Calculated properties

compound, system, method, remark, result
"Mg substituting for In, with H added, near the a-Al2O3/a-In3GaZn2O8 interface", 2.4 Å into the amorphous In3GaZn2O8 from interface 1, TASK, one site in one model; one charge is only metastable; the same calculation in HSE06 missed its lab check, (0/-2) charge transition level above the VBM of amorphous In3GaZn2O8 3.09 eV
"near-interfacial V_O in an amorphous HfO2/In3GaZn2O8 bilayer, both layers amorphous", 0.5 Å into the amorphous In3GaZn2O8 from interface 2, TASK, one site in one model; one charge is only metastable; the defect moves or rebonds away from this site; a lower structure may be missing; the same calculation in HSE06 missed its lab check, (+2/+1) charge transition level above the VBM of amorphous In3GaZn2O8 3.49 eV